an adlayer of atomic Co on Co/Si-terminated CoSi2(110), 1.21 nm² cell
functional: RPBE//rev-vdW-DF2
remark: not checked against measurements; lies above a mixture of thinner and denser layers in rev-vdW-DF2; may be far too high, as forms that rebuild the surface were set aside
mean energy of formation per adsorbate from Co(s) at 17.3 per nm²: 0.17 eV

wurtzite AlN with a Sc cation site fraction of 16.7% and every dopant column along c fully occupied, Al₄₀Sc₈N₄₈ supercell, zero stress, monodomain
functional: r2SCAN+rVV10
d33: 9.7 pm/V
d31: -3.7 pm/V
d15: -2.6 pm/V
d33,f of a substrate-clamped film along the c axis: 6.70 pm/V

single gas-phase pair of neutral Rh and Au atoms, lowest electronic state found, relative to the separated-atom limit
functional: scalar-relativistic PBE0
remark: not checked against measurements
interaction potential at an internuclear distance of 0.4 Å: 7979.3 eV
interaction potential at an internuclear distance of 0.45 Å: 5543.3 eV
interaction potential at an internuclear distance of 0.5 Å: 3956.3 eV
interaction potential at an internuclear distance of 0.6 Å: 2168.7 eV
interaction potential at an internuclear distance of 0.7 Å: 1248.8 eV
interaction potential at an internuclear distance of 0.8 Å: 729.4 eV

gaseous PtOBr2, name: dibromooxoplatinum
functional: PBE0-D3(BJ)//ωB97X-D3(BJ)
remark: the singlet is spin-contaminated, so the true gap may differ much; a ground state's spin is unsure
E(singlet) − E(triplet): 0.08 eV

Cu (space group Fm3̄m)
functional: PBEsol + Boltzmann transport with electron-phonon scattering
electron-phonon resistivity ρ_e-ph at T = 295 K: 1.62 micro-ohm cm
phonon-limited electron mean free path at 295 K, calculated as ρλ divided by the phonon-limited resistivity: 40.1 nm

amorphous SiO2 with 4.1 OH per nm², C atom (in C3H10N, which has no bond to the surface; bonded to 3 H and C) of reacted HNEtMe (turned into C3H10N (with H from the slab, with no bond to the surface)), coverage 0.69 per nm²
functional: PBEsol ΔSCF on r2SCAN+rVV10 geometries
remark: its lab check passed, but had no case like this; one small patch, and a learned potential made the glass; the surface is metastable, as it has a lower form; other products may be lower
C 1s BE (vs. E_vac of the adsorbate-free surface, one-point calibration to experiment): 290.86 eV

clean Rh(111), Si atom (in BrSi; bonded to Br, and to 3 Rh of the surface) of reacted SiBr4 (split into BrSi (on Rh) and 3 × Br (on Rh)), θ = 1.01 nm⁻²
functional: RPBE ΔSCF on r2SCAN+rVV10 geometries
remark: its lab check passed, but had no case like this; other products may be lower
Fermi-referenced Si 2p3/2 XPS binding energy calibrated to a single measured peak: 99.70 eV

gas-phase ligand exchange between HfCl₄ and AlH(CH₃)₂ to form HfHCl₃ and Al(CH₃)₂Cl
functional: collision-limit rate theory on ωB97M-V//ωB97X-D3(BJ)
remark: not checked against measurements; no saddle was found, and the real rate may be far lower
upper bound on log10(reaction probability per collision) at 100 °C (high-pressure limit): -2.5
upper bound on log10(reaction probability per collision) at 200 °C (high-pressure limit): -1.8
upper bound on log10(reaction probability per collision) at 300 °C (high-pressure limit): -1.4
upper bound on log10(reaction probability per collision) at 400 °C (high-pressure limit): -1.1

process e⁻ + CF₃CH=CHF → CF₃CHCF⁻ + H (DEA, gas phase), parent molecule: (E)-1,3,3,3-tetrafluoropropene
functional: PBE0-D3(BJ)//ωB97X-D3(BJ)
remark: not checked against measurements
thermochemical threshold at 0 K: 2.52 eV

splitting of surface-bound Mo(N(CH₃)₂)4 into the adsorbates Mo(CH₃NCH₂)(N(CH₃)₂)3 and H on the (110) face of molybdenum carrying 24.0 preadsorbed boron atoms per nm², slab cell with a surface area of 1.75 nm²
functional: harmonic transition-state theory on optB88-vdW//rev-vdW-DF2
remark: the same calculation in rev-vdW-DF2 missed its lab check on clean surfaces' barriers; the search may have missed a lower arrangement of the layer
log10(k_1/s⁻¹), forward step, T = 200 °C: 4.3
log10(k_1/s⁻¹), forward step, T = 300 °C: 5.8
log10(k_1/s⁻¹), forward step, T = 400 °C: 6.9
common logarithm of the rate constant of the back reaction in s⁻¹ per site, at 300 °C and unit coverages: -4.4
log10 of the reactive sticking coefficient at 300 °C: 0.0

V_O defect in the interface region of a-ZrO₂ on a-Al₂O₃, distance to interface 2 = 0.3 Å, in a-Al₂O₃, neighbors 1 × Al, 2 × Zr, E_F − E_VBM(a-ZrO₂) = 0, μ from the O₂ molecule
functional: HISS
remark: one site in one model; the defect moves or rebonds away from this site; not converged with the cell's size; a lower structure may be missing; not checked against measurements
ΔH_f (q = +2): -3.93 eV

gas-phase reaction Ta(NEt)Et3 → Ta(NEt)HEt2 + C2H4
functional: CCSD(T)//PBE0-D3(BJ)
remark: not checked against measurements
enthalpy of reaction at 298 K: 116.5 kJ mol⁻¹